Computed values

At the r²SCAN+rVV10 level, GaN(10-10):F,H (one F per top Ga, one H per top N) with 3.0 N nm⁻² each swapped for 3 F (surface unit cell of 0.99 nm²) (remark: a rebuilt layer, which a real surface needn't reach) shows a number of broken back bonds per cell of 1.
According to r²SCAN+rVV10, initially unpassivated ZrN(100) with bromine adsorbed to an areal density of 7.2 atoms/nm² (surface unit cell of 0.84 nm²) has a number of broken back bonds per cell of 0.
According to r²SCAN+rVV10, reconstructed SiO2 (α-cristobalite) (101) with NH2, after adsorbing 3.7 HCl per nm² (surface unit cell of 1.63 nm²) (remark: the surface is metastable, as it has a lower form) has a number of broken back bonds per cell of 0.
At the r²SCAN+rVV10 level, (2×1) Ge(100) with Cl on every dimer atom, one each, after 0.8 nm⁻² of the Cl is displaced by F (surface unit cell of 1.28 nm²) shows a number of broken back bonds per cell of 0.
According to r²SCAN+rVV10, initially bare Si(111), with adatoms and rest atoms (2×2), after adsorbing 7.8 I per nm² (1.53 nm² cell) (remark: a rebuilt layer, which a real surface needn't reach) has a number of broken back bonds per cell of 9.
According to r²SCAN+rVV10, tetragonal SrTiO3(001) with SrO termination, initially bare, after exchange of 2.5 O/nm², each for 2 Br (surface unit cell of 1.21 nm²) (remark: a rebuilt layer, which a real surface needn't reach) has a number of broken back bonds per cell of 8.
At the r²SCAN+rVV10 level, initially bare Au(111), after adsorbing 1.1 O per nm² (0.87 nm² cell) shows a number of broken back bonds per cell of 0.
According to r²SCAN+rVV10, HF-dosed hydroxylated m-ZrO2(001), 7.5 bridging OH/nm² before dosing and 3.7 HF/nm² adsorbed (surface unit cell of 1.07 nm²) has a number of broken back bonds per cell of 0.
At the r²SCAN+rVV10 level, rearranged OH-terminated amorphous InGaZnO4 after adsorption of 5.2 HCl/nm² (surface unit cell of 1.16 nm²) (remark: a rebuilt layer, which a real surface needn't reach; one patch of a glass that a learned potential made) shows a number of broken back bonds per cell of 9.
According to r²SCAN+rVV10, the clean Mo(211) surface after uptake of 6.2 N atoms/nm² (surface unit cell of 0.97 nm²) (remark: r2SCAN+rVV10's magnetism here may be an artefact) has a number of broken back bonds per cell of 0.
At the r²SCAN+rVV10 level, AlN(10-10), with one OH on each top Al and one H on each top N, after adsorbing 6.5 HCl per nm² (0.93 nm² cell) (remark: a rebuilt layer, which a real surface needn't reach; the starting surface has a lower form) shows a number of broken back bonds per cell of 16.
At the r²SCAN+rVV10 level, initially bare rutile SnO2(110), after replacing 3.1 O per nm² by S (1.29 nm² cell) (remark: sensitive to the slab's thickness) shows a number of broken back bonds per cell of 0.